Calculated properties

the (100) monoclinic AlPd₈Fe₂ surface (No. 12) (6.6 Å thick) was studied in GGA-PBEsol, where its work function equals 4.51 eV.

Within HSE06 hybrid DFT, the (100) tetragonal Pt₅Ir₄ surface (No. 139) (4.1 Å thick) is found to have a work function of 5.24 eV.

The (100) surface of SrIrBN (P4/nmm) (9.4 Å film) was studied in r2SCAN meta-GGA, where its work function equals 3.74 eV.

A (110) film of La2AuGe (about 10 Å thick (on the ordered crystal's own axes)) was studied in HSE06 hybrid DFT, where its work function equals 2.85 eV.

Within r2SCAN+D3(BJ), a sheet of Nb5Se2 (I4/mmm) (2 layers) is found to have a work function of 4.09 eV.

the (112̄0) trigonal ordered Hf₀.₇₅Ti₀.₂₅As surface (No. 156) (9.3 Å thick) was studied in r2SCAN meta-GGA, where its work function equals 4.03 eV.

Within r2SCAN meta-GGA, the (10-10) surface of Mn2ZnC (P63/mmc) (4.9 Å film) is found to have a work function of 4.21 eV.

Within HSE06 hybrid DFT, a film, in (100) orientation, of AlPt₈ (approximately 8 Å thick, {110} in cubic notation, with nickel replacing the outermost platinum) (remark: doubtful) is found to have a work function of 3.87 eV.

A nanosheet of monoclinic PtNbS₂Se₂ (No. 6) (layer count 2) was studied in HSEsol (remark: doubtful), where its work function equals 5.17 eV.

the (101̄1) rhombohedral Al₂Y₄La surface (No. 166) (13.5 Å thick) was studied in HSE06 hybrid DFT, where its work function equals 3.05 eV.

Within v2-sregTM, the (001) tetragonal CuAu₂ surface (No. 139) (21.9 Å thick) is found to have a work function of 4.93 eV.

Within GGA-PBEsol, the (100) tetragonal CdNaK₂F₆ surface (No. 87) (6.0 Å thick) is found to have a work function of 7.59 eV.